Crystal & Symmetry & Method & Electron effective mass at 9° from [1−10] [m_e] & Electron effective mass at 9° from c* [m_e] \\
\hline
La2MnCrO6 & P-1 & r2SCAN+U & 0.62 & 0.66 \\